Calculated properties

[r²SCAN] Sr₂ZrO₄ (P4₂/ncm, #138): E_form = -3.40 eV per atom
[r²SCAN] (011) YFe₅B₂ surface (Immm, #71): work function φ = 2.75 eV
[r2SCAN with the coupling to phonons] HfW₇ (P4/mmm, #123): r2SCAN Sommerfeld coefficient = 8.52 mJ/(mol K²)
[r²SCAN] Ni₅Cu₆ (C2/m, #12) (remark: the magnetic order is undecided): net spin moment = 0.17 Bohr magnetons per atom
[r²SCAN] Mg₃HgTe₄ (P4̄3m, #215): calculated Kane energy EP of the lowest direct interband transition = 7.27 eV
[r2SCAN+rVV10] Hf₂SnSb₃ (P4̄m2, #115): net spin moment = 0.00 Bohr magnetons per atom
[HSE06] Hf₂AlN MAX phase (P6₃/mmc, #194): E_form = -1.13 eV per atom
[AMSET without the carriers' screening of phonons (r2SCAN's bands fitted to HSE06's, with spin-orbit coupling)] ZnGeAsP (Cc, #9), temperature: 300, bands: hse06, carriers: holes, doping: 19: μh (AMSET, 300 K) = 593 cm²/Vs, hole mobility μh at 300 K along the second-highest-mobility axis (AMSET) = 486 cm²/Vs, polar optical phonon (POP) fraction of intrinsic hole scattering at 300 K = 90 %, 1/τ_POP (holes, pure crystal, 300 K) = 7.1 per ps, hole drift mobility μ computed using AMSET at a carrier density of 10¹⁹ cm⁻³ and 300 K = 167 cm²/Vs, AMSET electrical conductivity at 300 K for a hole concentration of 10¹⁹ cm⁻³ = 268 S/cm
[r2SCAN+U+rVV10] BiO2 (C2/c): G-modulus = 52 GPa, Young's modulus (Y) = 132 GPa
[r2SCAN, from the optical spectrum] Y3Pt4Ge6 (P21/m): Drude plasma frequency = 3.81 eV
[DD-r2SCANH with spin-orbit coupling] CsLiHgTe₂ (I4̄m2, #119): calculated band gap = 1.59 eV
[r2SCAN+rVV10] La3Co2TlSn6 (Cmmm): width of the photon-energy interval showing hyperbolic behaviour = 0.00 eV, metric chroma (C*) = 1, CIE L* = 76, a* (CIE 1976 L*a*b*) = 1, b* (yellowness/blueness) = 0.0, minimum plasma energy over polarizations = 2.02 eV